{"compound": "Rh4Ru7Li", "space_group": "P-6m2, #187", "method": "PBEsol", "E_f [eV atom⁻¹]": 0.0}
{"compound": "SnAu3", "space_group": "Pmmn, #59", "method": "r2SCAN+rVV10", "E_f [eV atom⁻¹]": 0.0}
{"compound": "SnHg2SiP4", "space_group": "I-4, #82", "method": "r2SCAN", "E_f [eV atom⁻¹]": -0.1}
{"compound": "Ti2SrO5", "space_group": "C2, #5", "method": "r2SCAN", "E_f [eV atom⁻¹]": -3.4}
{"compound": "silver(I) iodide-IV", "method": "optB86b-vdW", "E_f [eV atom⁻¹]": -0.2, "measured": "AgI (phase not stated): formation enthalpy -61.84 kJ/mol (298 K)"}
{"compound": "AlSbTe", "space_group": "Pnma", "method": "rev-vdW-DF2", "E_f [eV atom⁻¹]": -0.3}
{"compound": "SrSe3", "space_group": "Pca21, #29", "method": "r2SCAN+rVV10", "E_f [eV atom⁻¹]": -1.1}
{"compound": "PtSiS", "space_group": "Pbca, #61", "method": "HSE06", "E_f [eV atom⁻¹]": -0.8}
{"compound": "Cr2BiGdO6", "space_group": "Pmn21, #31", "method": "r2SCAN", "E_f [eV atom⁻¹]": -2.5}
{"compound": "ZnGe2B12", "space_group": "Pnma, #62", "method": "r2SCAN+rVV10", "E_f [eV atom⁻¹]": 0.0}
{"compound": "NiO2", "space_group": "Fd-3m", "method": "r2SCAN+U", "E_f [eV atom⁻¹]": -0.7}
{"compound": "Be5Se4S", "space_group": "I-4m2, #119", "method": "r2SCAN+rVV10", "E_f [eV atom⁻¹]": -1.0}
{"compound": "RuFeSi3", "space_group": "P21/c, #14", "method": "r2SCAN", "E_f [eV atom⁻¹]": -0.4}
{"compound": "MgRb2GeO4", "space_group": "Pca21, #29", "method": "HSE06", "E_f [eV atom⁻¹]": -2.0}
{"compound": "TiWC2", "space_group": "P63/mmc", "method": "PBEsol", "E_f [eV atom⁻¹]": -0.6}
{"compound": "LiIn4Se5", "space_group": "P-3m1", "method": "r2SCAN", "E_f [eV atom⁻¹]": -0.8}